First-principles data

Calculations on the (33-62) twin boundary of TaN with the WC structure with r2SCAN meta-GGA yield a shortest N-N distance of 2.75 Å, a shortest N-Ta distance of 1.97 Å and a shortest Ta-Ta distance of 2.80 Å.

With r2SCAN meta-GGA, we obtain for the Σ43 (335)[1-10] symmetric tilt grain boundary in rock-salt ZrN a shortest N-N distance of 2.48 Å, a shortest N-Zr distance of 2.11 Å and a shortest Zr-Zr distance of 2.79 Å.

Calculations on the Σ59 (7-13)[11-2] symmetric tilt grain boundary in rock-salt TiN with r2SCAN meta-GGA yield a shortest N-N distance of 2.56 Å, a shortest N-Ti distance of 1.96 Å and a shortest Ti-Ti distance of 2.80 Å.